Simulation summary

[DFT (r2SCAN)] Zr-Pd compound Zr₉Pd₁₁ (space group I4/m, No. 87): average volume per atom = 18.4 Å³/atom
[DFT (r2SCAN)] silver gold germanide (Ag₂AuGe) (space group C2/c, No. 15): average volume per atom = 17.9 Å³/atom
[DFT (r2SCAN)] Ca-Mg-Cu compound Ca₅MgCu₂ (space group Immm, No. 71): average volume per atom = 31.1 Å³/atom
[r²SCAN+rVV10] C₁₆H₂₀N₂ (space group P2₁/c, No. 14): average volume per atom = 8.4 Å³/atom
[r²SCAN+U] K₂UBr₄F₂ (space group C2/m, No. 12): average volume per atom = 29.6 Å³/atom
[DFT (r2SCAN)] Ba2Pd6PtSb (space group C2/m): average volume per atom = 22.8 Å³/atom
[r²SCAN+rVV10] lithium thallium bromide (Li₄TlBr₅) (space group P3m1, No. 156): average volume per atom = 27.7 Å³/atom
[DFT (r2SCAN)] actinium uranium nitride (AcUN₃) (space group Pm3̄m, No. 221): average volume per atom = 16.0 Å³/atom
[DFT (r2SCAN)] palladium lead phosphide (Pd₅PbP) (space group P4/mmm, No. 123): average volume per atom = 16.1 Å³/atom
[DFT (r2SCAN)] Nb2Cr3Si (space group R-3m): average volume per atom = 13.7 Å³/atom
[DFT (r2SCAN)] zirconium manganese germanide (Zr₄Mn₇Ge₆) (space group Im3̄m, No. 229): average volume per atom = 15.9 Å³/atom
[DFT (r2SCAN)] Ti-Mo compound Ti₂Mo (space group C2/m, No. 12): average volume per atom = 16.3 Å³/atom